Simulation summary

Ru5Cu2Ni in R-3m was studied in BEEF-vdW, where its magnetization M equals 0.19 μ_B/atom. Within PBEsol, spinel CuCr2Te4 (collinear uudd ordering) is found to have a magnetization M of 0.00 μ_B/atom. As measured, CuCr2Te4 (Fd-3m) has a saturation moment per atom of 0.71 μB (approximate value). Pu3Cd in No. 99 was studied in rMS-RPBEl, where its magnetization M equals 0.00 μ_B/atom. CrBrI2 in Amm2 was studied in optPBE-vdW (remark: not the ground state), where its magnetization M equals 0.75 μ_B/atom.